## O3 Sc1 Y1 in #156
MACE-MPA-0 (machine-learned potential) results
E_form: -3.59 eV atom⁻¹